## β-Si3N4(0001) surface with 6.0 NH2 and 6.0 NH groups per nm², C atom (in C3NiO3; bonded to O and Ni; one of 3 alike) of the adsorbed product of the step Ni(CO)4 → Ni(CO)3* + CO, coverage 0.67 per nm²
r2SCAN ΔSCF on r2SCAN+rVV10 geometries results
remark: not checked against measurements; the product may have lower forms; less sure, as electrons probably drifted into a level that the hole pulls down
core-level C 1s binding-energy shift (relative to C bonded to O and Ni in gaseous Ni(CO)4): -2.84 eV
final-state (screening) part of the C 1s shift (relative to C bonded to O and Ni in gaseous Ni(CO)4): -1.16 eV

## OH-terminated α-cristobalite SiO2(101) bearing 4.9 single Si–OH groups per square nanometer, C atom (in C7H9MgO3; bonded to O and 3 C) of the adsorbed product of the step O-Mg(EtCp)* + O3 → O-Mg(EtCpO3)* (earlier: Mg(EtCp)2 binds at O-H and loses EtCp as EtCpH), coverage 0.61 per nm²
r2SCAN ΔSCF on r2SCAN+rVV10 geometries results
remark: not checked against measurements; the product may have lower forms
core-level C 1s binding-energy shift (relative to C bonded to 3 C and Mg in gaseous Mg(EtCp)2): 1.44 eV
initial-state part of the C 1s shift (relative to C bonded to 3 C and Mg in gaseous Mg(EtCp)2): 1.69 eV
final-state (screening) part of the C 1s shift (relative to C bonded to 3 C and Mg in gaseous Mg(EtCp)2): -0.25 eV

## hydroxylated α-Al2O3(0001), with 15.3 bridging OH per nm², C atom (in C2H5Ga; bonded to 3 H and C) of the adsorbed product of the step O-H* + O-GaEt2* → (O)2GaEt* + C2H6 (earlier: GaEt3 binds at O-H and loses Et as C2H6), coverage 0.73 per nm²
PBEsol ΔSCF on r2SCAN+rVV10 geometries results
remark: not checked against measurements; the product may have lower forms
core-level C 1s binding-energy shift (relative to C bonded to 3 H and C in gaseous GaEt3): -0.88 eV

## Mo(110) slab with a p(2×1) array of O adatoms in threefold-coordinated hollows (½ monolayer), C atom (in C6H6, which has no bond to the surface; bonded to H and 2 C; one of 6 alike) of reacted (benzene)(1,3-cyclohexadiene)ruthenium (split into C6H8Ru (on Mo and O) and C6H6 (with no bond to the surface)), coverage 0.89 per nm²
PBEsol ΔSCF on r2SCAN+rVV10 geometries results
remark: not checked against measurements; other products may be lower; a charge-transfer final state, so the main line may lie higher
core-level C 1s binding-energy shift (relative to C bonded to H, 2 C and Ru in gaseous Ru(C6H6)(chd), a mean over 6 such atoms, after adding the adsorbate-free surface's work function): -1.01 eV